Simulation summary

r2SCAN+U gives CrO2 (chromium dioxide) [Pnma] a heat of formation of -2.00 eV per atom. Measurements on CrO2 (P42/mnm) find a formation enthalpy of -2.0598 eV/atom (298 K).
r2SCAN gives FeCo6 [I4/mmm] a heat of formation of -0.06 eV per atom.
r2SCAN+rVV10 gives Ba2CaMoO6 [Fm-3m] a heat of formation of -3.02 eV per atom.
r2SCAN+rVV10 predicts that ordered ZnSe0.75S0.25 [Pmm2] has a heat of formation of -0.86 eV per atom.
PBEsol gives Ba2CdSe3 [Pnma] a heat of formation of -1.60 eV per atom.
r2SCAN gives Dy5AsS5 [C2/m] a heat of formation of -2.29 eV per atom.
r2SCAN gives Ti3Cu4Al2 [Cmcm] a heat of formation of -0.32 eV per atom.
r2SCAN+rVV10 gives Nd6Ge3S14 [P3] a heat of formation of -1.74 eV per atom.